the reaction Rh(EtCp)(chd)* → Rh(cyclo[CH2CHCHCHCHCH])(EtCp)* + H* on Rh(211) precovered with 11.2 H per nm² (1.78 nm² cell, chd: 1,3-cyclohexadiene) was studied in harmonic transition-state theory on RPBE//rev-vdW-DF2 (remark: the barrier may be far too high, as the path may not begin at the reactant's lowest pose; only an estimate, as no saddle converged; may be too fast, as any rise to the separated fragments isn't counted; further bonds break past the saddle), where its log10 of the reactive uptake coefficient at 300 °C, excluding site blocking by the layer equals -18.3.
Within rev-vdW-DF2, the reaction Ru(CH3)Cp(CO)2* → Ru(CH3)Cp(CO)* + CO* on Ru(0001) precovered with 1.9 (Cp) per nm² (1.59 nm² cell) (remark: this method missed its lab check on clean surfaces' barriers) is found to have an activation energy (E_a) relative to the adsorbed reactant state of 0.30 eV and a transition-state energy relative to the gas-phase reactant of -2.56 eV.
hexagonal InN (P63mc) in which Si substitutes for 1.39% of the In (dopant concentration 4.5×10²⁰ cm⁻³) (periodic array of neutral dopants, at the undoped r2SCAN lattice, no spin-orbit coupling) was studied in DFT (r2SCAN) (remark: not checked against measurements), where its ratio of doped to pristine band group velocity at the Fermi level, with supercell folding corrected for equals 0.99, its Fermi-surface spectral weight of the unfolded band equals 98 %, its relative Si weight in the band's Fermi-surface states equals 0.3 % and its projected weight of the undoped band on the atom to be replaced, at the Fermi surface equals 0.6 %.
Within LAK on r²SCAN geometries, an O atom (bonded to 3 In; 2.97 Å from the defect) at an O vacancy holding one H (charge -1; as H on metal; the missing O was bonded to 2 In, 1 Ga and 1 Zn; nearest metals In at 1.7 Å, Zn at 2.2 Å, Ga at 2.3 Å, In at 3.1 Å and Ga at 3.4 Å) in amorphous phase of In-Ga-Zn-O with 2:3:1 cation stoichiometry (remark: such values missed their lab check; a learned potential made the glass; it may ionize in a larger cell; metals trap two of the electrons, and in HSE06 such forms are almost never as stable as charge +1) is found to have a ¹⁷O quadrupole coupling C_Q (eQV_zz/h) of 4.29 MHz.
Within transition-state theory with Eckart tunneling on r²SCAN-D4//ωB97X-D3(BJ), the gas-phase protolysis AlH(CH3)2 + HN(CH3)2 → AlH(N(CH3)2)(CH3) + CH4 (remark: the same calculation in ωB97M-V missed its lab check on rates) is found to have a log10 rate constant (cm3 molecule-1 s-1, 100 °C, high-P limit) of -13.7, a log10 rate constant (cm3 molecule-1 s-1, 200 °C, high-P limit) of -13.9, a log10 rate constant (cm3 molecule-1 s-1, 300 °C, high-P limit) of -13.9 and a log10 rate constant (cm3 molecule-1 s-1, 400 °C, high-P limit) of -13.9.
the initial complex formed between Ru(PF3)4 and HCl in the gas phase before the oxidative-addition step that yields RuHCl(PF3)4 (singlet) was studied in ωB97X-D3(BJ), where its length of the Cl–H bond that is cleaved in the reaction equals 1.29 Å, its MBO(Cl–H) for the bond broken during the reaction equals 0.94, its Ru-Cl internuclear distance for the bond formed in going from reactants to products equals 2.58 Å, its Mayer bond order of the Ru–Cl bond formed in the reaction equals 0.43, its Ru-H internuclear distance for the bond formed in going from reactants to products equals 3.13 Å and its Mayer bond order of the Ru–H bond formed in the reaction equals 0.00.
A complex of O replacing N and a B-on-N antisite in h-boron nitride [P63/mmc, no. 194] (at the measured lattice, charge 0, spin 1/2, about C1 symmetry, nucleus: B with 3 B at 1.55 to 1.58 Å, part of the defect and with the most spin) was studied in hybrid DFT (HSE06), where its e²qQ/h for ¹¹B equals 4.48 MHz, its η_Q equals 0.08, its net unpaired spin inside the atomic Voronoi polyhedron equals 0.430 electrons, its integrated s spin density inside the atomic PAW sphere equals 0.014 electrons and its p-projected spin magnetization within the atom's PAW sphere equals 0.195 electrons.
An In atom (bonded to 5 O at 2.11 to 2.19 Å) in amorphous indium-zinc oxide (1:2 In:Zn) (defect-free, quenched sample 7) was studied in LAK on r²SCAN geometries (remark: such values missed their lab check, which had only other elements; a learned potential made the glass), where its ¹¹⁵In quadrupolar coupling constant C_Q equals 164 MHz.
Within rev-vdW-DF2, the band of the bend of OH bonded to Hf and Si (mixed with the Si-O stretch of O bonded to Hf and Si; 2 modes per cell) at the reacting site after the step O-HfI3* + NH3 → O-HfI2(NH2)* + HI (earlier: HfI4 binds at O-H and loses I as HI) on α-cristobalite SiO2(101) with 4.9 single silanols per nm² (1.6 nm² cell) (remark: such values missed their lab check in r2SCAN+rVV10; the product may have lower forms) is found to have a harmonic band position averaged over modes with intensities as weights of 1006 cm⁻¹.
Vanadium replacing Ge in argutite (germanium dioxide) (net spin 0 μB at charge +1 and 1 μB at charge 0) was studied in hybrid DFT (HSE06), where its ε(+/0) − E_v equals 0.73 eV and its E_c − ε(+/0) equals 3.04 eV.
Within ωB97M-V/SMD//B3LYP-D4, the cleavage of the Ge–Ge bond in Ge(GeH3)(OH)2-GeH3 (Ge cluster model) by HF in aqueous solution (no further explicit waters, etchant at 1 mol/L, direct path with no adduct) (remark: this method missed its lab check) is found to have a reactant-complex free energy at 25 °C, referenced to the free reactants of -3.5 kJ mol⁻¹, a ΔG(TS) relative to separated reactants (Ge–F formation, Ge–Ge scission, H transfer, 25 °C) of 175.9 kJ mol⁻¹ and a Gibbs free energy of the product complex relative to the separated reactants at 25 °C of -32.7 kJ mol⁻¹.
A Cl atom (bonded to Ta, and to Al of the surface; Cl-Ta 2.50 Å, Cl-surface Al 2.32 Å; one of 2 alike) of intact adsorbed TaCl5 on bare Al(111) surface (coverage 0.91 per nm²) was studied in RPBE ΔSCF on r²SCAN+rVV10 geometries (remark: its lab check passed, but had no case like this), where its Cl 2p3/2 core-level binding energy relative to E_F (calibrated against one experimental peak) equals 199.06 eV.
Within binary-encounter-Bethe (BEB) theory on G0W0 levels//ωB97X-D3(BJ), gaseous SnCl2(C2H4) (name: dichloro(ethylene)tin) (remark: not checked against measurements) is found to have an electron energy E_max at peak ionization cross section of 64 eV.
Within RPBE//r²SCAN+rVV10, the etch step (*Si)2SiBr2 → the surface without it + SiBr2(g) (SiBr2 leaving; once the site has reacted with 1 HBr) on Si(111), with one H on each top Si atom (1.15 nm² cell) (remark: r2SCAN+rVV10 missed its lab check on desorption) is found to have a reaction energy to separated products of 1.58 eV and an E_des of the gaseous product of -0.11 eV.
Al(C2H5)I(ads) → Al(C2H5)(ads) + I(ads) on Al-terminated D023-ZrAl3(110) was studied in RPBE//rev-vdW-DF2 (remark: this method puts whole depositions too far uphill), where its energy of reaction with all species adsorbed separately equals -0.22 eV.
Within hybrid DFT (HSE06), Na replacing Al in alpha-alumina [R-3c, no. 167] (net spin 2 μB at charge 0 and 1 μB at charge -1) (remark: such energies were too low in their lab check) is found to have a vertical optical emission energy, conduction band to defect, charge 0 before capture of 5.57 eV, a vertical optical ionization energy, electron to the conduction band, initial charge state -1 of 7.99 eV, a vertical emission energy for recombination of a valence band hole with the defect in charge state -1 of 0.13 eV and a vertical absorption energy for exciting a valence band electron to the defect at charge 0 of 2.55 eV.